First-principles data

| compound | symmetry | method | result |
|---|---|---|---|
| MoB2S4 | P-3m1 | HSE06 | computed Eg 1.7 eV |
| As₂Te₂Se | R-3m, #166 | r2SCAN+rVV10 | formation energy from the elements 0.0 eV/atom |